DFT results

With GGA-PBEsol, we obtain for O diffusion along the Σ13 (510)[001] symmetric tilt grain boundary in bcc Mo (remark: the same calculation in r2SCAN missed its lab check; the saddle lies below the minimum in this method, so it's no true barrier) an activation energy in the easiest direction minus the bulk's of 0.67 eV and an activation energy in the easiest direction minus the bulk's, plus the segregation energy of -1.93 eV.

Calculations on Ir self-diffusion along the coherent interface of Ir(111) with Ru(0001) (coincidence lattice with 1:1 surface cells, θ = 0°, ε(Ru) = 0.5%, 0.5%) with RPBE (remark: the same calculation in r2SCAN missed its lab check; an idealized interface; metastable, as the host can rebuild around the defect) yield an activation energy in the easiest direction minus the bulk's of -0.05 eV.

Calculations on chromium grain boundary diffusion in fcc gold at the Σ9 (221)[11̄0] symmetric tilt GB with GGA-PBEsol (remark: the same calculation in r2SCAN missed its lab check; may depend on the cell's width) yield an activation energy in the easiest direction minus the bulk's of -0.43 eV and an activation energy in the easiest direction minus the bulk's, plus the segregation energy of -0.43 eV.

Calculations on Ti self-diffusion along the (101̄1)[12̄10] STGB in hcp Ti with r²SCAN (remark: this method missed its lab check; not relaxed in its magnetic state) yield an activation energy in the easiest direction minus the bulk's of -1.15 eV.

With r²SCAN, we obtain for Cu self-diffusion along the Σ27 (115)[1-10] symmetric tilt grain boundary in fcc Cu (remark: this method missed its lab check; may depend on the cell's width) an activation energy in the easiest direction minus the bulk's of -0.75 eV.

With RPBE, we obtain for Al self-diffusion along the Σ11 (332)[1-10] symmetric tilt grain boundary in fcc Al (remark: the same calculation in r2SCAN missed its lab check; may depend on the cell's width) an activation energy in the easiest direction minus the bulk's of -0.51 eV.

With GGA-PBEsol, we obtain for Ru self-diffusion along the (20-21)[1-210] symmetric tilt grain boundary in hcp Ru (remark: the same calculation in r2SCAN missed its lab check; may depend on the cell's width) an activation energy in the easiest direction minus the bulk's of -2.40 eV.

With GGA-PBEsol, we obtain for Ir self-diffusion along the Σ5 (001) twist grain boundary in fcc Ir (remark: the same calculation in r2SCAN missed its lab check; may depend on the cell's width) an activation energy in the easiest direction minus the bulk's of -2.31 eV.

With r²SCAN, we obtain for Rh self-diffusion along the coincidence interface of Rh(111) with Ti(0001) (matched at 16:13 surface cells, rotated by 13.9°, Ti strained by 1.6% and 1.6%) (remark: this method missed its lab check; an idealized interface; metastable, as the host can rebuild around the defect; the defect probably lies lower away from the interface; a lower path may exist) an activation energy in the easiest direction minus the bulk's of -0.62 eV.

With GGA-PBEsol, we obtain for Mo self-diffusion along the coincidence interface of Mo(110) with N-terminated WC-type TaN(0001) (matched at 15:14 surface cells, rotated by 0.4°, TaN strained by 1.4% and -0.7%) (remark: the same calculation in r2SCAN missed its lab check; an idealized interface; may depend on the cell's width) an activation energy in the easiest direction minus the bulk's of -0.58 eV.